Task: estimate the vdW-DF-cx result for Cu2TeS (Cmc2_1) (remark: doubtful: it includes the strain energy of another functional's geometry).
Answer: formation enthalpy 0.0 eV per atom

Q: What does LAK give for Ag3Hf (P4/nmm) (remark: doubtful: it includes the strain energy of another functional's geometry)?
A: The formation enthalpy is 0.1 eV per atom.

Q: What does BEEF-vdW give for PtTaS2Se2 (Cm) (remark: doubtful: it includes the strain energy of another functional's geometry)?
A: The formation enthalpy is -0.6 eV per atom.

Q: What does WC give for Sr2GaNbO6 (I4/m) (remark: doubtful: it includes the strain energy of another functional's geometry)?
A: The formation enthalpy is -2.8 eV per atom.

Q: What does MACE-MPA-0 (machine-learned potential) give for Cd2Zn2S3Se (Pmm2)?
A: The formation enthalpy is -0.7 eV per atom.

Task: estimate the HSE06+D3(BJ) result for SiH3BrClF (Pnma).
Answer: formation enthalpy -0.6 eV per atom

Q: What does HSE06 hybrid DFT give for PtZr2SiGe (I4/m)?
A: The formation enthalpy is -1.1 eV per atom.

Task: estimate the HSE06 hybrid DFT result for Al4SrBaTe4Se4 (C222).
Answer: formation enthalpy -1.2 eV per atom

Q: What does HSE06 hybrid DFT give for TiCdCs2O4 (I-4)?
A: The formation enthalpy is -2.1 eV per atom.

Q: What does MACE-MPA-0 (machine-learned potential) give for Al4BAs4Sb (R3m)?
A: The formation enthalpy is -0.2 eV per atom.

Task: estimate the mBEEF result for TaSeS (R3m) (R3m order with 15% unlike pairs) (remark: doubtful: it includes the strain energy of another functional's geometry).
Answer: formation enthalpy -0.9 eV per atom

Task: estimate the MACE-MPA-0 (machine-learned potential) result for NTe (Cmcm) (started as Cmcm) (remark: doubtful: it includes the strain energy of another functional's geometry).
Answer: formation enthalpy 0.9 eV per atom

Q: What does DFT (PBEsol) give for RuRbO3 (R-3m)?
A: The formation enthalpy is -1.3 eV per atom.

Q: What does DFT-LDA give for zinc blende BAs?
A: The formation enthalpy is 0.0 eV per atom.

Q: What does DFT-LDA give for ZrB12 (Fm-3m)?
A: The formation enthalpy is -0.2 eV per atom.

Task: estimate the BLYP result for In2Te5 (C2/m) (remark: doubtful: it includes the strain energy of another functional's geometry).
Answer: formation enthalpy 0.0 eV per atom
When In2Te5 (phase not stated) is measured, the formation enthalpy is -191.7 kJ/mol.